First-principles data

Ag1 In1 Na1 Y1, slab model of the (110) surface, ~8 Å thick, outermost In replaced by Zn by DFT-PBE -> average distance from each atom to its closest neighbor 3.061 angstrom, geometric thickness (center to center of the outermost atoms) 5.476 angstrom, shortest interatomic distance between a substituted site and the remainder of the film 2.917 angstrom
Mg1 S2 Zn1 (P-4m2) by DFT-PBEsol -> volume 20.8 Å³ per atom
H2 Ti1, slab model of the (101) surface, ~8 Å thick, outermost H replaced by F by WC -> density of states within about 0.2 eV of the Fermi energy 0.558 states/eV per atom
Al1 Au1 La1 Mg1 (F-43m), (1 1 0) surface, 12.7 Å slab by PET-OMat-S (machine-learned potential) -> surface formation energy 0.70 J m-2
Sc4AlN5 (C2/m) by DFT-PBE -> volume 10.9 Å³ per atom
C3 Li1 N3 Na2 O3 (Cm) by MACE-MPA-0 (machine-learned potential) (remark: doubtful: the cell is unstable against strain in DFT) -> bulk elastic modulus 26 GPa
FeSi-type RuSi (P213), As substituting for Si, 1 in 16 by DFT (LDA) (remark: doubtful: it includes the strain energy of another functional's geometry) -> ΔE<sub>sub</sub> 1.35 eV
LiAgF2 (R-3m), (10-10) surface, 4.3 Å film by DFT-PBEsol -> EA 4.34 eV